Simulation summary

When gaseous ScH3 is calculated with PBE0-D3(BJ), the Sc-H distance (centre to ligand) is 1.817 Å, the intrinsic atomic orbital charge on the central Sc is 1.31 e and the Bader charge on the central Sc is 1.91 e.
We ran ωB97X-D3(BJ) on gaseous ScH2(OH)⁻ (doublet, anion of: dihydrido(hydroxo)scandium) and found that its Sc-H distance (center to ligand) is 1.923 Å, its Sc-O distance is 1.928 Å, its H-Sc-H angle is 114 degrees and its H-Sc-O angle is 114 degrees.
When gaseous ScH2(NH2)⁻ (doublet, anion of: amidodihydridoscandium) is calculated with ωB97X-D3(BJ), the Sc-H distance (center to ligand) is 1.933 Å, the Sc-N distance is 2.045 Å, the H-Sc-H angle is 118 degrees and the H-Sc-N angle is 113 degrees.